r²SCAN run on Zn diffusion along the coincidence interface of Ru(0001) with Si-terminated 3C-SiC(111), matched at 4:3 surface cells, rotated by 30°, SiC strained by 1.4% and 1.4% (remark: this method missed its lab check; an idealized interface) finished: Zn_Ru–V_Ru pair migration barrier along [2-1-10] = 1.80 eV, Zn_Ru–V_Ru pair migration barrier along [01-10] = 1.80 eV, Zn interstitial(cy) migration barrier along [2-1-10] = 1.03 eV, Zn interstitial(cy) migration barrier along [01-10] = 1.03 eV